DFT results

| Crystal | Space group | Functional | Result |
|---|---|---|---|
| Sn2GeBr6 | P-31m | vdW-DF2 | volume 36.6 Å³/atom |
| Fe5IrCo8 | Amm2 | DFT-r2SCAN | mean distance from Fe to its 12 nearest neighbours 2.572 Å |